Sc$_4$TiMnCu$_6$ (space group P$\bar{3}$m1) was studied in r²SCAN, where its total magnetic moment per atom equals 0.37 μ_B/atom.
Within HSE06+D3, C$_6$H$_{12}$N$_2$O$_8$ (space group P$\bar{1}$) (external pressure of 6 GPa) is found to have a calculated energy band gap of 5.26 eV.
Ca$_2$Ir$_4$InGe$_3$ (space group P$\bar{4}$m2) (uniaxial strain ε = -1.2% along [001]) was studied in r²SCAN, where its DOS within ~0.2 eV of E$_F$ equals 0.411 states/eV per atom, its strain energy E$_s$ equals 0.607 meV atom⁻¹ and its axial stress under uniaxial loading (tensile positive) equals -1.252 GPa.
manganese hexafluorotitanate (MnTiF$_6$) (space group Fm$\bar{3}$m) ((111)-plane biaxial strain: -1.5%) was studied in optB88-vdW, where its total magnetic moment per atom equals 0.62 μ_B/atom.